Calculated properties

| Compound | Space group | Case | Theory | Average volume per atom [A^3/atom] |
|---|---|---|---|---|
| Ta3Nb2VAs3P3 | C2, No. 5 | +4.5% [001] uniaxial strain | r²SCAN | 16.7 |